| Formula | Symmetry | System | Functional | Result |
|---|---|---|---|---|
| Mg2BiO4 | No. 227 | - | DFT (r2SCAN) | atomic volume 12 Å3/atom |
| calcite-type manganese carbonate | - | at 600 K | r²SCAN+U | frequency below which phonons contribute 50% of κ_L 95 1/cm; frequency below which phonons contribute 90% of κ_L 226 1/cm |